| crystal | method | remark | result |
|---|---|---|---|
| gas-phase ligand-exchange reaction ScBr3 + SiH2Cl2 → ScHBr2 + SiHBrCl2 | r2SCAN-D4//ωB97X-D3(BJ) | not checked against measurements | reaction enthalpy at 298 K 141.1 kJ/mol |
| gas-phase ligand exchange Co(EtCp)2 + AlH3 → CoH(EtCp) + AlH2(EtCp) | PBE0-D3(BJ)//ωB97X-D3(BJ) | not checked against measurements | reaction enthalpy at 298 K 65.3 kJ/mol |
| protonolysis reaction PtCl2(CO)2(g) + PH3(g) → Pt(PH2)Cl(CO)2(g) + HCl(g) | ωB97M-V//ωB97X-D3(BJ) | this method missed its lab check on transition metals' reaction enthalpies | reaction enthalpy at 298 K -8.2 kJ/mol; Gibbs energy of reaction at 100 °C and 1 bar -10.4 kJ/mol; Gibbs energy of reaction at 200 °C and 1 bar -11.1 kJ/mol; Gibbs energy of reaction at 300 °C and 1 bar -11.9 kJ/mol; Gibbs energy of reaction at 400 °C and 1 bar -12.8 kJ/mol |
| gas-phase ligand-exchange reaction WH3F3 + AlH3 → WH4F2 + AlH2F | PBE0-D3(BJ)//ωB97X-D3(BJ) | not checked against measurements | reaction enthalpy at 298 K -68.4 kJ/mol |
| gas-phase ligand exchange Ti(CH3)2Cp2 + AlH3 → TiH(CH3)2Cp + AlH2Cp | PBE0-D3(BJ)//ωB97X-D3(BJ) | not checked against measurements | reaction enthalpy at 298 K 80.7 kJ/mol |
| the gas-phase ligand exchange Ta(CH3)2Br3 + Al(CH3)3 → Ta(CH3)3Br2 + Al(CH3)2Br | ωB97M-V//ωB97X-D3(BJ) | not checked against measurements | reaction enthalpy at 298 K -23.0 kJ/mol; Gibbs energy of reaction at 100 °C and 1 bar -23.9 kJ/mol; Gibbs energy of reaction at 200 °C and 1 bar -24.4 kJ/mol; Gibbs energy of reaction at 300 °C and 1 bar -24.9 kJ/mol; Gibbs energy of reaction at 400 °C and 1 bar -25.6 kJ/mol |
| protolytic cleavage of a ligand from SnCl4 by (CH3)3CNH2 yielding Sn((CH3)3CNH)Cl3 and HCl in the gas phase | r2SCAN-D4//ωB97X-D3(BJ) | - | reaction enthalpy at 298 K 57.3 kJ/mol |
| gas-phase reaction CrCp2 + HF → CrCpF + CpH | CCSD(T)//PBE0-D3(BJ) | not checked against measurements; a ground state's spin is unsure; the program warned about an electronic state | reaction enthalpy at 298 K 87.3 kJ/mol |
| formation of NiHBrCl2 from NiCl2 and HBr by gas-phase oxidative addition | PW6B95-D3(BJ)//ωB97X-D3(BJ) | the same calculation in ωB97M-V missed its lab check on transition metals' reaction enthalpies; spin-contaminated; a species has a lower, rearranged form | reaction enthalpy at 298 K 165.7 kJ/mol |
| gas-phase ligand-exchange reaction WO(CH3)3Cl + Al(CH3)3 → WO(CH3)4 + Al(CH3)2Cl | CCSD(T)//ωB97X-D3(BJ) | not checked against measurements | reaction enthalpy at 298 K 0.1 kJ/mol |
| protonolysis reaction TaCl4F(g) + HF(g) → TaCl3F2(g) + HCl(g) | ωB97M-V//ωB97X-D3(BJ) | this method missed its lab check on transition metals' reaction enthalpies | reaction enthalpy at 298 K -41.2 kJ/mol; Gibbs energy of reaction at 100 °C and 1 bar -40.6 kJ/mol; Gibbs energy of reaction at 200 °C and 1 bar -40.5 kJ/mol; Gibbs energy of reaction at 300 °C and 1 bar -40.4 kJ/mol; Gibbs energy of reaction at 400 °C and 1 bar -40.2 kJ/mol |
| gas-phase abstraction reaction of IrH(CO)4 with NH2 to give Ir(CO)4 and NH3 | PW6B95-D3(BJ)//ωB97X-D3(BJ) | the same calculation in ωB97M-V missed its lab check on transition metals' reaction enthalpies; strong spin-orbit coupling is left out | reaction enthalpy at 298 K -150.7 kJ/mol |
| gas-phase silylation reaction NbCl5 + Si2Cl6 → Nb(SiCl3)Cl4 + SiCl4 | CCSD(T)//ωB97X-D3(BJ) | not checked against measurements | reaction enthalpy at 298 K 4.2 kJ/mol |
| the gas-phase ligand exchange SiH(OCH3)3 + AlH3 → SiH2(OCH3)2 + AlH2(CH3O) | r2SCAN-D4//ωB97X-D3(BJ) | not checked against measurements | reaction enthalpy at 298 K -20.0 kJ/mol |
| gas-phase ligand-exchange reaction TaH3I2 + AlH3 → TaH4I + AlH2I | r2SCAN-D4//ωB97X-D3(BJ) | not checked against measurements | reaction enthalpy at 298 K 42.9 kJ/mol |
| gas-phase oxidative addition Mo(EtCp)2 + H2 → MoH2(EtCp)2 | ωB97M-V//ωB97X-D3(BJ) | this method missed its lab check on transition metals' reaction enthalpies | reaction enthalpy at 298 K -106.6 kJ/mol; Gibbs energy of reaction at 100 °C and 1 bar -54.4 kJ/mol; Gibbs energy of reaction at 200 °C and 1 bar -40.2 kJ/mol; Gibbs energy of reaction at 300 °C and 1 bar -25.7 kJ/mol; Gibbs energy of reaction at 400 °C and 1 bar -11.3 kJ/mol |
| the gas-phase ligand exchange Al(CH3)2Cl + GeH4 → AlH(CH3)Cl + GeH3CH3 | PBE0-D3(BJ)//ωB97X-D3(BJ) | not checked against measurements | reaction enthalpy at 298 K 21.3 kJ/mol |
| insertion reaction InCl3 + SiHCl → In(SiHCl2)Cl2 in the gas phase | PW6B95-D3(BJ)//ωB97X-D3(BJ) | - | reaction enthalpy at 298 K -216.2 kJ/mol |
| gas-phase ligand-exchange reaction MoF5 + SiH(CH3)3 → MoHF4 + SiF(CH3)3 | r2SCAN-D4//ωB97X-D3(BJ) | not checked against measurements | reaction enthalpy at 298 K -53.1 kJ/mol |
| the gas-phase ligand exchange WO2Cl2 + GeH4 → WH(O)2Cl + GeH3Cl | PBE0-D3(BJ)//ωB97X-D3(BJ) | not checked against measurements | reaction enthalpy at 298 K 64.3 kJ/mol |
| gas-phase insertion TaH3Cp2 + SiH2 → TaH2(SiH3)Cp2 | ωB97M-V//ωB97X-D3(BJ) | this method missed its lab check on transition metals' reaction enthalpies | reaction enthalpy at 298 K -261.9 kJ/mol; Gibbs energy of reaction at 100 °C and 1 bar -203.5 kJ/mol; Gibbs energy of reaction at 200 °C and 1 bar -187.2 kJ/mol; Gibbs energy of reaction at 300 °C and 1 bar -171.0 kJ/mol; Gibbs energy of reaction at 400 °C and 1 bar -154.7 kJ/mol |
| the gas-phase ligand exchange In(CH3)Cl2 + Al(CH3)3 → In(CH3)2Cl + Al(CH3)2Cl | r2SCAN-D4//ωB97X-D3(BJ) | not checked against measurements | reaction enthalpy at 298 K -43.6 kJ/mol |
| protonolysis reaction WCl6(g) + CH3CH2OH(g) → W(CH3CH2O)Cl5(g) + HCl(g) | PW6B95-D3(BJ)//ωB97X-D3(BJ) | the same calculation in ωB97M-V missed its lab check on transition metals' reaction enthalpies | reaction enthalpy at 298 K -59.6 kJ/mol |
| the gas-phase ligand exchange ScBr3 + Al(N(CH3)2)3 → Sc(N(CH3)2)Br2 + Al(N(CH3)2)2Br | r2SCAN-D4//ωB97X-D3(BJ) | not checked against measurements | reaction enthalpy at 298 K -4.0 kJ/mol |
| insertion reaction IrH(CO)4 + SiCl2 → Ir(SiHCl2)(CO)4 in the gas phase | r2SCAN-D4//ωB97X-D3(BJ) | the same calculation in ωB97M-V missed its lab check on transition metals' reaction enthalpies | reaction enthalpy at 298 K -194.8 kJ/mol |
| the gas-phase protolysis Zr(CH3O)Cl3 + CH3OH → Zr(CH3O)2Cl2 + HCl | PW6B95-D3(BJ)//ωB97X-D3(BJ) | the same calculation in ωB97M-V missed its lab check on transition metals' reaction enthalpies | reaction enthalpy at 298 K 9.9 kJ/mol |
| gas-phase abstraction reaction of NbF5 with GeH3 to give NbF4 and GeH3F | CCSD(T)//ωB97X-D3(BJ) | the same calculation in ωB97M-V missed its lab check on transition metals' reaction enthalpies | reaction enthalpy at 298 K -14.8 kJ/mol |
| gas-phase ligand-exchange reaction GaH2(CH3) + BH3 → GaH3 + BH2CH3 | PW6B95-D3(BJ)//ωB97X-D3(BJ) | not checked against measurements | reaction enthalpy at 298 K -24.3 kJ/mol |
| protonolysis reaction AlCl2F(g) + HF(g) → AlClF2(g) + HCl(g) | r2SCAN-D4//ωB97X-D3(BJ) | - | reaction enthalpy at 298 K -25.8 kJ/mol |
| gas-phase protolysis WH2Cp2 + CH3C(O)OH → WH(CH3C(O)O)Cp2 + H2 | PW6B95-D3(BJ)//ωB97X-D3(BJ) | the same calculation in ωB97M-V missed its lab check on transition metals' reaction enthalpies | reaction enthalpy at 298 K -18.4 kJ/mol |
| gas-phase oxidative addition IrCp + CH3OH → IrH(CH3O)Cp | PBE0-D3(BJ)//ωB97X-D3(BJ) | the same calculation in ωB97M-V missed its lab check on transition metals' reaction enthalpies; strong spin-orbit coupling is left out | reaction enthalpy at 298 K -271.5 kJ/mol |
| gas-phase abstraction reaction of B(CH3)3 with OH to give B(CH2)(CH3)2 and H2O | PBE0-D3(BJ)//ωB97X-D3(BJ) | - | reaction enthalpy at 298 K -88.5 kJ/mol |